Calculated properties

Within r²SCAN+rVV10, Cs2CaCdBr6 (P-3m1) is found to have a ΔE_f of -1.87 eV atom⁻¹.
Within DFT-r2SCAN, Ba2Zn3GaGe4 (P-4m2) is found to have a ΔE_f of -0.44 eV atom⁻¹.
Within r²SCAN+rVV10, AgIBr (P-1) is found to have a ΔE_f of -0.26 eV atom⁻¹.
SrPdSi (P-6m2) was studied in DFT-r2SCAN, where its ΔE_f equals -0.70 eV atom⁻¹.